compound & symmetry & system & method & ΔE vs. the undeformed cell [meV atom⁻¹] & uniaxial stress (+ tensile, − compressive) [GPa] \\
\hline
ordered Ge$_{0.75}$Si$_{0.25}$ & P$\bar{6}$m2, no. 187 & -1.5% [0001] uniaxial strain & PET-OMAD-S (machine-learned potential) & 2.039 & -2.034 \\
ordered Ta$_{0.5}$Nb$_{0.5}$P$_2$ & Cm, no. 8 & +1.2% [100] uniaxial strain & WC & 2.509 & 4.188 \\